First-principles data

Si dangling bond (backed by two Ge and one Si) with added S near the interface of HfO2/SiO2 on Si0.75Ge0.25(001) strained to Si, depth 0.6 Å in Si₀.₇₅Ge₀.₂₅, interface 4 = lower (001) Si₀.₇₅Ge₀.₂₅ face meeting SiO₂; HISS (remark: one site in one model; shallow levels aren't counted; a lower structure may be missing; the passivant also bonds to other atoms); charge state stable throughout the band gap of Si₀.₇₅Ge₀.₂₅: -1 e